Simulation summary

At the r2SCAN+rVV10 level, the Zn_{Ni} defect in Sc₃Ru₂Ni (space group P4/mmm) (1 in 4) shows a DOS within ~0.4 eV of E_F of 0.468 states/eV per atom.

At the SevenNet-l3i5 (machine-learned potential) level, Zr₂Ni₂GeSb (space group I-42d) shows a V/N of 18.6 Å³ per atom.

At the hybrid DFT (HSE06) level, a neutral Sn vacancy in La4CoSnBi (space group P21/m) (28-atom cell) shows a DOS within ~0.4 eV of E_F of 0.574 states/eV per atom.

At the HSEsol level, a CaMn₄Ge₆(001) slab (space group I-42m) (8.7 Å film) shows a magnetic moment per atom of 1.13 μB/atom.

At the MS0 level, the V_{P}⁰ defect in CsZn₄P₂As (space group P4/mmm) (32-atom cell) (remark: doubtful) shows a total spin magnetic moment of the cell of 0.950 μB.

According to r2SCAN+rVV10, a sheet of Hf2ZrS4Se2 (space group Cm) (1 layer) has a computed minimum vertical band gap of 1.258 eV.

At the hybrid DFT (HSE06) level, CsMgInAs2 (space group C2/m) shows a computed minimum vertical band gap of 1.361 eV.

According to LAK, a ScInN₂(010) slab (space group Pmc2₁) (18.3 Å film) has a computed band gap E_g of 1.62 eV.